First-principles data

At the PET-MAD-S 1.6 (machine-learned potential) level, Fr2NiH3F (space group Fmm2) shows a transverse elastic wave velocity in the polycrystal of 0.855 km/s and a θ_D^el of 98.01 K.
At the PET-MAD-S 1.6 (machine-learned potential) level, a Va(Ca) (q = 0) center in Ca2Pt3CuAl4 (space group P-4m2) (pure-element reservoirs, 30-atom supercell) shows a formation enthalpy of 3.49 eV.